Computed values

## the reaction cyclo[CH(SiH3)CHCHCHCH]* → (Cp)* + SiH3* on Si-terminated C54-TiSi2(111)
harmonic transition-state theory on optB88-vdW//rev-vdW-DF2 results
remark: the same calculation in rev-vdW-DF2 missed its lab check on barriers; the surface itself rearranges
log10 of the site-normalized backward rate constant in s⁻¹ at unit coverages, 300 °C: 4.6

## ligand detachment step on Mo(110) (Mo(CH3C(CH2)(CH3)N)((CH3)3CN)* → CH3C(CH2)(CH3)N* + Mo((CH3)3CN)*)
harmonic transition-state theory on RPBE//rev-vdW-DF2 results
remark: a bond is so stretched that an adsorbate may be little more than its pieces; a ligand is bound by another atom than usual; the saddle has no imaginary mode on a rigid slab; the barrier may be too low, as DFT didn't follow the whole path
log10 of the site-normalized backward rate constant in s⁻¹ at unit coverages, 300 °C: 5.0

## decomposition of adsorbed Al(CH3)3F to adsorbed Al(CH3)2F and adsorbed CH3 on the Rh(111) surface
harmonic transition-state theory on r²SCAN+rVV10//rev-vdW-DF2 results
remark: the same calculation in rev-vdW-DF2 missed its lab check on barriers; the path may not begin at the reactant's pose; DFT didn't follow the whole path; the slab's lower magnetic state isn't used
log10 of the site-normalized backward rate constant in s⁻¹ at unit coverages, 300 °C: -3.1

## the reaction TiCl* + H* → Ti* + HCl* on Al-terminated Al3Ti(110)
harmonic transition-state theory on RPBE//rev-vdW-DF2 results
log10 of the site-normalized backward rate constant in s⁻¹ at unit coverages, 300 °C: 12.3

## the reaction SiBrI2* → SiI2* + Br* on Si-terminated tetragonal MoSi2(112)
harmonic transition-state theory on rev-vdW-DF2 results
remark: this method missed its lab check on barriers; a pose with a barely broken bond is lower; the surface itself rearranges
log10 of the site-normalized backward rate constant in s⁻¹ at unit coverages, 300 °C: 4.2

## the reaction Al(hfac)I2* → Al(hfac)I* + I* on Al-terminated θ-CuAl2(001), hfac: hexafluoroacetylacetonate
harmonic transition-state theory on RPBE//rev-vdW-DF2 results
remark: an earlier saddle may be higher
log10 of the site-normalized backward rate constant in s⁻¹ at unit coverages, 300 °C: 11.9
log10 of the reactive sticking coefficient at 300 °C: 0.0

## the reaction Mo(CO)3* → Mo(CO)2* + CO* on Mo/N-terminated β-Mo2N(001)
harmonic transition-state theory on optB88-vdW//rev-vdW-DF2 results
remark: the same calculation in rev-vdW-DF2 missed its lab check on barriers; the surface itself rearranges; the saddle has no imaginary mode on a rigid slab
log10 of the site-normalized backward rate constant in s⁻¹ at unit coverages, 300 °C: 4.7

## the reaction WCl5* + AlH3Cl* → WHCl5* + AlH2Cl* on W(110)
harmonic transition-state theory on rev-vdW-DF2 results
remark: this method missed its lab check on barriers; a pose with a barely broken bond is lower; the barrier may be far too high, as the path may not begin at the reactant's lowest pose; only an estimate, as no saddle converged
log10 of the site-normalized backward rate constant in s⁻¹ at unit coverages, 300 °C: 6.6

## splitting of RuCl2(CO)2* into RuCl2(CO)* and CO* on the (0001) face of ruthenium with preadsorbed oxygen at 9.8 × 10¹⁴ cm⁻², surface cell area 1.02 nm²
harmonic transition-state theory on rev-vdW-DF2 results
remark: this method missed its lab check on clean surfaces' barriers; the layer rearranges into a higher form than its reference, and a lower one may exist; the barrier may be too high, as the path starts above the reactants' lowest state
log10 of the site-normalized backward rate constant in s⁻¹ at unit coverages, 300 °C: 1.9

## the reaction Nb(CH3)2* → Nb(CH2)(CH3)* + H* on Si-terminated NbSi2(10-12)
harmonic transition-state theory on rev-vdW-DF2 results
remark: this method missed its lab check on barriers
log10 of the site-normalized backward rate constant in s⁻¹ at unit coverages, 300 °C: 2.5

## the reaction Al(CH3CH(CH2)CH3)(EtCp)* → Al(CH3CH(CH2)CH3)* + (EtCp)* on Al/Co-terminated CoAl(110)
harmonic transition-state theory on RPBE//rev-vdW-DF2 results
log10 of the site-normalized backward rate constant in s⁻¹ at unit coverages, 300 °C: 8.6

## formation of Zn(C2H5)* and hfac* from Zn(C2H5)(hfac)* on the Ir(111) substrate, hfac: hexafluoroacetylacetonate
harmonic transition-state theory on RPBE//rev-vdW-DF2 results
log10 of the site-normalized backward rate constant in s⁻¹ at unit coverages, 300 °C: 10.3
log10 of the reactive sticking coefficient at 300 °C: -10.2

## H elimination from adsorbed cyclo[CCHCHCHCH] to adsorbed cyclo[CCCHCHCH] plus adsorbed H on the Si-terminated TaSi2(10-12) surface
harmonic transition-state theory on rev-vdW-DF2 results
remark: this method missed its lab check on barriers; the surface itself rearranges
log10 of the site-normalized backward rate constant in s⁻¹ at unit coverages, 300 °C: 4.2

## surface reaction HCN_ads → CH_ads + N_ads on single-crystal Cu(111)
harmonic transition-state theory on RPBE//rev-vdW-DF2 results
log10 of the site-normalized backward rate constant in s⁻¹ at unit coverages, 300 °C: 7.8
log10 of the reactive sticking coefficient at 300 °C: -27.9

## Al(CH3)3* → Al(CH3)2* + CH3* on the Al/Ni-terminated NiAl(110) surface with 12.8 preadsorbed Al atoms/nm², surface cell area 0.94 nm²
harmonic transition-state theory on RPBE//rev-vdW-DF2 results
remark: an adsorbed state may be short-lived; the surface itself rearranges; no saddle, as the path falls straight to the products; may be too fast, as any rise to the separated fragments isn't counted; a reactant or product has no intact minimum
log10 of the site-normalized backward rate constant in s⁻¹ at unit coverages, 300 °C: 8.9

## dissociation of adsorbed SiO into adsorbed O and Si on Si-terminated tetragonal WSi2(112)
harmonic transition-state theory on optB88-vdW//rev-vdW-DF2 results
remark: the same calculation in rev-vdW-DF2 missed its lab check on barriers; the surface itself rearranges
log10 of the site-normalized backward rate constant in s⁻¹ at unit coverages, 300 °C: 9.5